Calculated properties

Compound, Symmetry, System, Functional, Remark, Result
TiZrGe2O8, I-4m2, constrained to the HfZrGe2O8 lattice, DFT (PBE), -, directional harmonic mean hole mass ⟨1/m_h*⟩⁻¹ 2.359 m_e
SiGe3O8, C2, -2.4% biaxial strain parallel to (010), DFT (PBE), doubtful, directional harmonic mean hole mass ⟨1/m_h*⟩⁻¹ 2.799 m_e
LiBiV4O12, P-1, at 7.5 GPa, DFT (PBEsol), -, directional harmonic mean hole mass ⟨1/m_h*⟩⁻¹ 0.809 m_e
MoWS4, C2/m, -0.5% biaxial strain parallel to (100), PBE+D3(BJ), -, directional harmonic mean hole mass ⟨1/m_h*⟩⁻¹ 0.710 m_e; strain-induced change in total energy 0.914 meV atom⁻¹; mean in-plane stress σ_∥ (positive = tensile) -1.491 GPa